Computed values

According to DFT-PBEsol, the band of the antisymmetric C-H stretch of CH3 bonded to O (6 modes per cell) at the reacting site after the step O-H* + Hf(OMe)4 → O-Hf(OMe)3* + MeOH on hydroxylated α-cristobalite SiO₂(101) (single silanols, 4.9 OH/nm²) (A_cell = 1.6 nm²) (remark: not checked against measurements; the product may have lower forms) has an infrared intensity (per cell, field normal to the surface) of 14 km/mol.
According to DFT-r2SCAN, Ru interstitial in a-Y₂Si₂O₇ (q = -1, ensemble mean over amorphous models, lowest-energy site in each) (remark: a learned potential made the glass) has a Bader charge of Ru of -0.41 e and a net spin moment of 1 μB.